First-principles data

r2SCAN predicts that AlN (aluminum nitride) in No. 136 has a magnetic moment of 0.00 μB per atom. r²SCAN+D4 gives PON (phosphorus oxynitride) in No. 29 a magnetic moment of 0.00 μB per atom. r2SCAN predicts that HfNi$_3$Au$_2$ in No. 160 has a magnetic moment of 0.00 μB per atom. HSE06 gives CaAl2Si2-type BaMg$_2$As$_2$ in No. 164 a magnetic moment of 0.00 μB per atom.